Simulation summary

compound	symmetry	system	functional	remark	result
hafnium silicate	#141	P_Si-Ti_Hf associate, charge -1, spin 1, about Cs symmetry, nucleus: O with 1 Si at 1.60 Å, 1 Hf at 2.12 Å and 1 Ti at 2.13 Å, 2.13 Å from the atom with the most spin	DFT-HSE06	-	principal ¹⁷O hyperfine value (smallest in size) 5.11 MHz; principal ¹⁷O hyperfine value (middle in size) 5.57 MHz; principal ¹⁷O hyperfine value (largest in size) 5.66 MHz; core-polarization part of the isotropic ¹⁷O hyperfine coupling 0.15 MHz
Zn_4/β-Si3N4(10-10) with surface NH2 and NH densities of 4.5 and 4.5 nm⁻², respectively	-	most stable structure located, not reacted with the substrate	DFT-PBEsol	the same calculation in r2SCAN+rVV10 missed its lab check; may include a change of the surface itself	binding energy per atom against isolated adatoms (positive if bound) 0.49 eV; energy to detach one atom as an isolated adatom 1.11 eV; energy per atom relative to the bulk metal 0.98 eV; binding energy per atom against free atoms (positive if bound) 0.60 eV; energy to split into adsorbed clusters of 2 and 2 atoms 1.61 eV
clean Mo(110)	-	C atom (bonded to 2 H, N and C; one of 2 alike) of intact adsorbed SiH3(NEt2), surface concentration Γ = 0.89 nm⁻²	PBEsol ΔSCF on r2SCAN+rVV10 geometries	its lab check passed, but had no case like this; at best metastable, as a reacted form is lower	core-level C 1s binding energy (from the Fermi level, calibrated to one measured line) 285.48 eV
gas-phase reaction MoCp2 + Si(OH)2(OSiH3)2 → MoH(OSi(OH)(OSiH3)2)Cp2	-	second reactant: a molecular model of a geminal silanol; surface modeled: silica	transition-state theory with Eckart tunneling on PW6B95-D3(BJ)//ωB97X-D3(BJ)	not checked against measurements; needs a change of spin, so may be far slower; another path, which needs no crossing of spins, may set the rate	log10 of the rate constant in cm³ molecule⁻¹ s⁻¹ (100 °C, singlet path, high-pressure limit) -19.3; log10 of the rate constant in cm³ molecule⁻¹ s⁻¹ (200 °C, singlet path, high-pressure limit) -18.9; log10 of the rate constant in cm³ molecule⁻¹ s⁻¹ (300 °C, singlet path, high-pressure limit) -18.7; log10 of the rate constant in cm³ molecule⁻¹ s⁻¹ (400 °C, singlet path, high-pressure limit) -18.5